| Formula | Symmetry | System | Method | Remark | Result |
|---|---|---|---|---|---|
| titanium | P63/mmc | chlorine interstitial defect (Cl_i), most favorable site, Cl 6-fold coordinated to Ti, μ_Cl referenced to HCl consumed and H2 formed | RPBE on rescaled r2SCAN geometries | not checked against measurements | solution energy (without zero-point energy) 0.90 eV; solution energy (with zero-point energy from r2SCAN) 0.92 eV |
| clean diamond(100) in the symmetric-dimer (2×1) structure | - | O atom (bonded to C, and to C of the surface) of intact adsorbed acetic acid, 0.99 nm⁻² coverage | r2SCAN ΔSCF on r2SCAN+rVV10 geometries | not checked against measurements; a lower magnetic state wasn't used; at best metastable, as a reacted form is lower | core-level O 1s binding-energy shift (relative to O bonded to C in gaseous AcOH) -0.98 eV; initial-state part of the O 1s shift (relative to O bonded to C in gaseous AcOH) 1.30 eV; final-state (screening) part of the O 1s shift (relative to O bonded to C in gaseous AcOH) -2.28 eV |
| monoclinic zirconia | P21/c | nickel substitutional on zirconium (NiZr), charge +2, spin 1, about C1 symmetry, nucleus: Zr with 7 O at 2.03 to 2.38 Å, 2.38 Å from the atom with the most spin | HSE06 | not checked against measurements; a lower, rearranged state exists | quadrupole coupling eQVzz/h of ⁹¹Zr -49.9 MHz; field-gradient asymmetry η 0.20 |
| a-InGaZnO (In:Ga:Zn = 2:1:2) | - | Zn atom (neighbours O at 1.89, 2.04 and 2.08 Å; H at 1.64 Å; nearest metal In at 2.79 Å; 1.64 Å from the defect) at interstitial H (charge -1; as H on metal; nearest metals Zn at 1.6 Å, In at 2.1 Å, In at 2.6 Å, In at 3.0 Å and In at 3.4 Å) | LAK ΔSCF on r2SCAN geometries | not checked against measurements; a learned potential made the glass; usually not the lowest form at this charge; without the cell's charged background, about 0.2 eV higher per unit of positive charge | core-level Zn 2p binding-energy shift (relative to its element's mean in the defect-free film) -0.04 eV |